crystal	space group	case	functional	remark	result
orthorhombic Ca5TaN4F2	Amm2	neutral nitrogen interstitial, pure-element reservoirs, 36-atom supercell	r2SCAN+SOC	doubtful: it includes the strain energy of another functional's geometry	E_f -3.0 eV
(010)-oriented orthorhombic Sr3InAlSi2 surface	Imm2	film 7.2 angstroms in thickness	HSE12s	doubtful: it includes the strain energy of another functional's geometry	E_surf 0.8 J m-2
triclinic silver ditungstate	P-1	molybdenum-for-tungsten substitution (5-fold site), site fraction 1/8	DD-PBE0+SOC	-	theoretical largest E_g near the Fermi energy 3.008 eV; theoretical HOMO-LUMO gap 3.008 eV
Pt4Cu	I4/m	(110) surface, 12.9 Å film	MACE-MPA-0 (machine-learned potential)	-	E_surf 2.1 J m-2
Mg4Ag3	R-3	neutral Ag-on-Mg antisite (next to 6 Ag and 2 Mg), 28-atom cell, Ag-rich	LAK	doubtful: it includes the strain energy of another functional's geometry	E_f 0.0 eV
4H-cadmium bromide	-	ultrathin sheet, 1 monolayer	HSE06+D3	-	cleaving energy 0.1 J m-2
monoclinic InGa2P3	P2	-	evGW@r2SCAN	-	theoretical largest E_g near the Fermi energy 1.970 eV; theoretical HOMO-LUMO gap 1.970 eV
Nb4SnSe8	F-43m	(001) surface, 15.8 Å film	DFT (PBEsol)	-	theoretical electronic band gap 0.0 eV
tetragonal TiCo8	I4/mmm	neutral titanium antisite on the cobalt site (next to 10 Co and 2 Ti), Ti-rich case, periodic cell with 27 atoms	SOGGA	doubtful: it includes the strain energy of another functional's geometry	E_f -0.9 eV
SbSeCl	C2/m	sheet, 2 layers	rVV10	-	electron effective mass m* 0.28 m_0
tetragonal PtNi8	I4/mmm	-	HSE06 hybrid DFT	-	density of states within about 0.2 eV of the Fermi energy 0.324 states/eV per atom; electron spin polarization in an energy window around E_F -34.03 %; largest single-site spin moment (m_max) 1.091 μ_B
VSn2S2Se4	Cm	sheet, 2 layers	DFT-LDA	-	density of states within about 0.2 eV of the Fermi energy 0.416 states/eV per atom; electron spin polarization in an energy window around E_F 43.77 %; largest single-site spin moment (m_max) 0.615 μ_B
(110)-oriented tetragonal MgTiTa surface	P4/nmm	film 4.6 angstroms in thickness	r2SCAN+SOC	doubtful: it includes the strain energy of another functional's geometry	E_surf 1.8 J m-2
rhombohedral La2AsTe	R3m	phosphorus-for-tellurium substitution, site fraction 1/13	r2SCAN meta-GGA	-	density of states within about 0.4 eV of the Fermi energy 0.509 states/eV per atom
(110)-oriented cubic VRu2Zn surface	Fm-3m	film 4.2 angstroms in thickness	DFT (PBEsol)	-	density of states within about 0.2 eV of the Fermi energy 1.249 states/eV per atom
orthorhombic magnesium orthogermanate	Fddd	neutral oxygen monovacancy, pure-element reservoirs, 28-atom supercell	HSE06 hybrid DFT	doubtful: it includes the strain energy of another functional's geometry	E_f 3.6 eV
rhombohedral LaYBiTe	R3m	-	r2SCAN meta-GGA	-	a-axis lattice constant 4.538 Å; c-axis lattice parameter 22.18 Å
InCrS3	-	antimony-for-sulfur substitution (next to 1 Cr and 2 In) in a sheet, site fraction 1/12	r2SCAN meta-GGA	doubtful: the cells may differ in a second way, such as a distortion that only some of them made, so their differences needn't come from the stated change	a-axis lattice constant 3.670 Å; lattice constant b 6.314 Å; distance between the outermost atomic planes 6.646 Å; change in the in-plane area per atom 0.337 %
La3In2Ge	-	slab cut parallel to the (10-10) plane, roughly 9 angstroms thick, using the ordered phase's crystallographic axes, outermost indium atoms replaced by aluminum	DFT (PBEsol)	-	density of states within about 0.2 eV of the Fermi energy 0.892 states/eV per atom
In12SnBi3	P4/mmm	neutral Sn-on-Bi antisite (site 1 of 2), 32-atom cell	r2SCAN meta-GGA	doubtful: it relaxed to a cell whose proportions differ from the given one's by over 8%	density of states within about 0.4 eV of the Fermi energy 0.427 states/eV per atom
tetragonal ditantalum silicide	I4/mcm	palladium-for-tantalum substitution, site fraction 1/16	r2SCAN meta-GGA	-	substitution energy 0.8 eV
Ti2AlSn	P4/mmm	neutral Al interstitial, 32-atom cell	r2SCAN meta-GGA	-	largest atomic shift in the host crystal 1.222 Å
(11-20)-oriented rhombohedral Ti3TaC2N2 surface	R-3m	film 7.6 angstroms in thickness	r2SCAN+SOC	-	density of states within about 0.2 eV of the Fermi energy 0.396 states/eV per atom
ScPt3Al2	P63/mmc	neutral Pt-on-Sc antisite, 48-atom cell	rMS-RPBEl	-	density of states within about 0.4 eV of the Fermi energy 0.303 states/eV per atom